Crystal, Case, Theory, Remark, E_int at R = 0.25 Å [eV], E_int at R = 0.3 Å [eV], E_int at R = 0.35 Å [eV], E_int at R = 0.4 Å [eV], E_int at R = 0.45 Å [eV], E_int at R = 0.5 Å [eV]
isolated neutral Si–Pb atom pair, "lowest-energy state found, with respect to the isolated atoms", scalar-relativistic r²SCAN, not checked against measurements, 10677.4, 6864.3, 4641.0, 3244.9, 2317.0, 1688.4